DFT results

According to DFT (PBE), IrPt7 [Cmmm] (-1.5% biaxial strain in the (001) plane) has an electronic DOS in a window of about ±0.2 eV centered on the Fermi energy of 1.590 states/eV per atom.
At the SCAN level, L12 LaTl3 shows an electronic DOS in a window of about ±0.2 eV centered on the Fermi energy of 0.523 states/eV per atom and a mean magnitude of the group velocity on the Fermi surface of 6.334 10⁵ m/s.
According to MACE-MPA-0 (machine-learned potential), YAu2 [P6/mmm] (P = 3 GPa) has a mean atomic volume of 21.5 Å^3/atom.
At the DFT (PBE) level, HfNi6Si6 [P6/mmm] shows a lattice parameter a of 4.939 angstrom and a lattice parameter c of 7.571 angstrom.
At the r2SCAN meta-GGA level, TaVNb2O10 [Cm] (P = 10 GPa) shows a directionally averaged hole effective mass (harmonic mean) of 1.754 mₑ.
At the PET-OMat-S (machine-learned potential) level, Zr3Sn3N8 [R-3m] (remark: without LO-TO splitting) shows a maximum zone-center phonon frequency (no LO-TO splitting) of 749 cm^-1.
According to DFT (PBE), NbTiO4 [Cmmm] has an electronic DOS in a window of about ±0.2 eV centered on the Fermi energy of 0.596 states/eV per atom.
According to AM05, ordered YSc0.5In0.5N2 [P2/m] has a mean atomic volume of 13.1 Å^3/atom.
At the DFT (PBEsol) level, ordered WSe1.75S0.25 [Cm] (remark: doubtful: it includes the strain energy of another functional's geometry) shows a ΔHf of -0.60 eV per atom.
At the DFT (PBEsol) level, Ga4AlBSb6 [Cm] shows a mean distance between the Sb site and its first-shell neighbors of 2.579 angstrom.
According to MACE-MPA-0 (machine-learned potential), SnGeO2 [Cm] (remark: doubtful: it includes the strain energy of another functional's geometry) has a ΔHf of -1.20 eV per atom.
At the DFT (PBEsol) level, Ba2FeVO6 [Pmm2] (-4.5% (100) biaxial strain) shows a d_max from V to its first coordination shell of 1.988 angstrom and a lattice strain Δd/d0 of the (100) planes of 3.380 %.
At the PET-MAD-S 1.6 (machine-learned potential) level, Na6SbBi [P-6m2] (uniaxially strained by +0.5% along [1-100]) shows a mean atomic volume of 30.0 Å^3/atom.
At the PET-MAD-S 1.6 (machine-learned potential) level, NaNO3 [R32] (+4.5% shear strain between [1-100] and [0001]) shows an E_strained − E_unstrained of 0.417 meV/atom and a stress in shear of 0.281 GPa.
At the DFT (PBEsol) level, ScYN2 [P3m1] (at the lattice parameters of ScInN2) shows an avg. NN distance rNN of 2.081 angstrom and a ⟨d⟩ from the Y site to its 4 NNs of 2.177 angstrom.
According to DFT (PBE), Sc4Ga3BN8 [Pm] (remark: doubtful) has a directionally averaged hole effective mass (harmonic mean) of 2.718 mₑ.
At the DFT (PBEsol) level, HfSnO4 [P-4m2] shows a lattice parameter a of 3.558 angstrom, a lattice parameter c of 5.299 angstrom, a mass density of 8.940 g/cc and an avg. NN distance rNN of 2.038 angstrom.
When unstrained NiF2 (P42/mnm) is measured, the band gap is 9.0 eV. At the PBE+U level, rutile nickel difluoride [P4_2/mnm] (+2.4% (001) biaxial strain) shows a computed smallest direct gap of 5.306 eV.
At the PBE0 level, CuAu2TeS3I [Cm] shows a computed smallest direct gap of 1.911 eV.
According to DFT (PBE), CaCo4O8 [R-3m] has an electronic DOS in a window of about ±0.4 eV centered on the Fermi energy of 0.556 states/eV per atom, a spin polarization near the Fermi level of -61.32 % and a maximum atom-resolved spin moment of 0.420 μ_B.
According to r2SCAN+D4, face-centered cubic aluminium has an electronic DOS in a window of about ±0.2 eV centered on the Fermi energy of 0.343 states/eV per atom and a mean magnitude of the group velocity on the Fermi surface of 15.41 10⁵ m/s.
At the PBE+D3(BJ) level, a nanosheet of antimony(III) iodide (SbI3) shows a computed band gap Eg of 2.23 eV.
At the MACE-MPA-0 (machine-learned potential) level, ScGaO3 [R32] (R32 order with 75% unlike pairs) shows a mean atomic volume of 11.0 Å^3/atom.
At the DFT-LDA level, cubic strontium magnesium tungstate (P = 2 GPa) (remark: doubtful) shows a directionally averaged hole effective mass (harmonic mean) of 1.325 mₑ.